Simulation summary

Task: estimate the r2SCAN+rVV10 result for the etch step (*O)3SiF + HF(g) + NH3(g) → (*O)2SiF2 + *OH + NH3(g) (HF breaking the Si-O back bond, with NH3 as the proton's relay) on α-quartz SiO2(10-10) with 7.6 vicinal silanols per 100 Å² (1.31 nm² supercell) (remark: not checked against measurements; a better way to the gas may need less; the reference surface relaxed to a lower form).
Answer: energy required to desorb the volatile reaction product 0.45 eV